Computed values

Compound	Symmetry	System	Method	Instantaneous local magnetic moment along one axis from DMFT on the frontier bands [Bohr magnetons]
perovskite VYO₃	Pnma, No. 62	bands: r2scan, kelvin: 600	r2SCAN+DMFT on the frontier bands at 600 K	1.99